Calculated properties

DFT (PBEsol) run on orthorhombic Fe₃Pd [Immm] finished: formation energy = 0.08 eV per atom
DFT-LDA run on monoclinic Mo₂Re₂S₇Te [Pm] finished: formation energy = -0.83 eV per atom
PBEsol+D3 run on LiLa2AuO2Se2 [P-4m2] finished: formation energy = -2.33 eV per atom
r2SCAN+D3(BJ) run on monoclinic WMo₂S₂Se₄ [Cm] finished: formation energy = -0.81 eV per atom
r2SCAN meta-GGA run on tetragonal MnCoPd₂Ge₈ [I4mm] (remark: not the ground state) finished: formation energy = 0.13 eV per atom
r2SCAN meta-GGA run on trigonal Mo₂Pt₂S₅Te₃ [P3m1] (remark: doubtful: it includes the strain energy of another functional's geometry) finished: formation energy = -0.21 eV per atom
DFT-LDA run on cubic NaBa₂O₆Br [Fm-3m] finished: formation energy = -1.90 eV per atom
SevenNet-l3i5 (machine-learned potential) run on orthorhombic HfFeNiSi₂ [Cccm] finished: formation energy = -0.73 eV per atom
r2SCAN-L run on FePdAl2 [P4/mmm] finished: formation energy = -0.61 eV per atom
RPA@r2SCAN run on hexagonal TaN [P6₃/mmc] finished: formation energy = -0.93 eV per atom [measured: TaN (hexagonal): formation enthalpy -251 kJ/mol (298 K)]
DFT-LDA run on hexagonal Sc₃RhPd₂Ga₃ [P-62m] (remark: doubtful: it includes the strain energy of another functional's geometry) finished: formation energy = -0.90 eV per atom
HSE06 hybrid DFT run on tetragonal WRh₂ [I4/mmm] finished: formation energy = -0.21 eV per atom